DFT results

crystal & space group & system & method & volumetric change [%] \\
\hline
Co5Ge & P-3m1 & at 10 GPa & r²SCAN & -4.624 \\
CO2 & P42/mnm & at 6 GPa & HSE06+D3 & -26.43 \\
sodium lanthanum titanium oxide NaLaTi$_{2}$O$_{6}$ & P4/mmm, tetragonal & at 7.5 GPa & r²SCAN & -3.495 \\
ordered Cd$_{0.5}$Zn$_{0.5}$O & I4$_{1}$/amd, tetragonal & at 2.5 GPa & r²SCAN & -1.460 \\